Calculated properties

We ran DFT (r2SCAN) on BaSrFe4O8 [P-31m] (start: r²SCAN) and found that its band gap of the r2SCAN run from which G0W0 starts is 2.79 eV.

When CaCrTeO6 [P-31c] (start: r²SCAN) is calculated with DFT (r2SCAN), the band gap of the r2SCAN run from which G0W0 starts is 0.86 eV.

We ran DFT (r2SCAN) on orthorhombic CrOF [Pmmn] (start: r²SCAN) and found that its band gap of the r2SCAN run from which G0W0 starts is 2.07 eV.

We ran DFT (r2SCAN) on double perovskite Sc2MnNiO6 (start: r²SCAN) and found that its band gap of the r2SCAN run from which G0W0 starts is 1.83 eV.

We ran DFT (r2SCAN) on hexagonal InFeO3 [P63/mmc] (start: r²SCAN) and found that its band gap of the r2SCAN run from which G0W0 starts is 1.32 eV.

We ran DFT (r2SCAN) on tetragonal RuMgLaBaO6 [I-4] (start: r²SCAN) and found that its band gap of the r2SCAN run from which G0W0 starts is 1.18 eV.

We ran DFT (r2SCAN) on tetragonal Sn2MnO6 [P42/mnm] (start: r²SCAN) and found that its band gap of the r2SCAN run from which G0W0 starts is 1.52 eV.

We ran DFT (r2SCAN) on calcite-type VBO3 (start: r²SCAN) and found that its band gap of the r2SCAN run from which G0W0 starts is 0.40 eV.